Task: estimate the ωB97M-V//ωB97X-D3(BJ) result for gaseous Co(OAc)3 (name: tris(acetato)cobalt) (remark: not checked against measurements; spin-contaminated).
Answer: vertical electron affinity 1.04 eV